First-principles data

W3MoCrN5 (space group P3m1), Ta substituting for W (site 2 of 3), 1 in 12; r2SCAN+SOC; substitution energy E_sub -2.5 eV
Li3AlGa2O6 (space group C2/m), neutral Li vacancy (site 2 of 2), 36-atom cell; DFT-r2SCAN; mean outward relaxation of the nearest neighbours around the defect 0.056 Å; maximum host-atom displacement 0.074 Å
cubic Mg2Ge(111), 3.7 Å film; DFT (LDA); calculated minimum vertical band gap 0.710 eV; vs experiment: bulk Mg2Ge (antifluorite, Fm-3m): smallest direct gap 1.64 eV (E0 transition at k = 0, tentative assignment, electroreflectance)
Y2Cu2O5 (space group C2/m), (010) surface, 5.8 Å film; r2SCAN+rVV10+SOC; specific surface energy 1.5 J/m²
Co4Pd2Ni (space group R3m), (11-20) surface, 3.9 Å film; DFT-r2SCAN; electron work function 4.4 eV
tetragonal MnFe2GeN(100) (space group I4/mcm), 5.1 Å film; DFT-r2SCAN (remark: not the ground state); density of states within about 0.2 eV of the Fermi energy 0.544 states/eV per atom; degree of spin polarisation around EF -15.74 %; maximum local spin moment 3.383 μ_B
Ca3STe2 (space group P-3m1), (11-20) surface, 6.4 Å film; DFT-HSE06; electron affinity χ 2.6 eV
rhombohedral Cu2TeCl6 (space group R-3); mBEEF; calculated minimum vertical band gap 1.874 eV
triclinic AlGa6Sb7 (space group P1), Zn(Ga) center (site 5 of 6), 1 in 12; DFT-r2SCAN (remark: doubtful: it includes the strain energy of another functional's geometry); substitution energy E_sub 0.4 eV
hexagonal BiCuCa(10-10) (space group P-62m), 6.2 Å film; r2SCAN+D3(BJ)-ATM; calculated Eg 0.0 eV
orthorhombic ordered Ga0.5Al0.5As(100) (space group Imm2), 3.7 Å film; DFT-HSE06 (remark: doubtful: this k-mesh is coarse for a metal); electron work function 5.8 eV
antifluorite Be2C; DFT-r2SCAN; effective mass of electrons 0.29 m_0
ZrFe (space group Pm-3m), neutral Fe vacancy, 32-atom cell; DFT-r2SCAN; mean outward relaxation of the nearest neighbours around the defect -0.042 Å; maximum host-atom displacement 0.042 Å
KHSe3 (space group P-1), (001) surface, 12.6 Å film; DFT-r2SCAN; ionization energy 5.0 eV
trigonal Al3Cu2Ag3 (space group P3m1); DFT (LDA); density of states within about 0.2 eV of the Fermi energy 0.317 states/eV per atom
hexagonal OsHfAs(10-10) (space group P-62m), 22.5 Å film; MACE-MPA-0 (machine-learned potential); specific surface energy 1.9 J/m²
orthorhombic Mo5B3 (space group Fmmm), C(B) center (10-fold site), 1 in 12; r2SCAN+SOC; density of states within about 0.4 eV of the Fermi energy 0.505 states/eV per atom
orthorhombic RhSc3(100) (space group Pnma), 9.8 Å film; DFT-r2SCAN; calculated Eg 0.0 eV; vs experiment: bulk RhSc3 (phase not stated): band gap 0 eV (a metal, no gap)
Zr2CS MAX phase (space group P63/mmc), V(C)× center, 32-atom cell, from the pure elements; vdW-DF-C09 (remark: doubtful: it includes the strain energy of another functional's geometry); ΔEf 3.4 eV
tetragonal YC2 (space group I4/mmm), O substituting for C, 1 in 16; DFT-HSE06; density of states within about 0.4 eV of the Fermi energy 0.207 states/eV per atom
tetragonal AuMoZr2(110) (space group P4/mmm), 9.6 Å film; WC (remark: doubtful: it includes the strain energy of another functional's geometry); specific surface energy 1.9 J/m²
Au3Sn3Bi (space group R-3), (0001) surface, 12.1 Å film; DFT (LDA); density of states within about 0.2 eV of the Fermi energy 0.563 states/eV per atom
rhombohedral ScY3O6 (space group R-3), P(O) center (site 2 of 2), 1 in 24; DFT-HSE06; lattice constant a 9.427 Å; c-axis lattice parameter 11.17 Å; average distance from the dopant site to its 4 nearest neighbors 2.740 Å; volumetric strain based on volume per atom 1.748 %
monoclinic Ga2BaO4 (space group Cc), Al(Ga) center (site 1 of 2), 1 in 8; DFT-HSE06; lattice constant a 7.446 Å; unit-cell edge length b 13.59 Å; c-axis lattice parameter 5.833 Å; average distance from the dopant site to its 4 nearest neighbors 1.776 Å; volumetric strain based on volume per atom -0.284 %